{"compound": "InGeSb", "space_group": "Cm, No. 8", "system": "same cell size and shape as InGeBi", "method": "HSE", "lowest zone-center optical phonon frequency (negative if imaginary) [cm⁻¹]": 29.45}
{"compound": "BaBeSnO4", "space_group": "Cm", "method": "GGA-PBEsol", "lowest zone-center optical phonon frequency (negative if imaginary) [cm⁻¹]": -66.13, "average high-frequency dielectric constant": 3.528, "directionally averaged long-wavelength refractive index": 1.878}
{"compound": "LiAg4H5", "space_group": "I4/m", "method": "GGA-PBEsol", "lowest zone-center optical phonon frequency (negative if imaginary) [cm⁻¹]": 34.54}
{"compound": "CdMg2Zn2Se5", "space_group": "R3m, No. 160", "method": "GGA-PBEsol", "lowest zone-center optical phonon frequency (negative if imaginary) [cm⁻¹]": 24.99}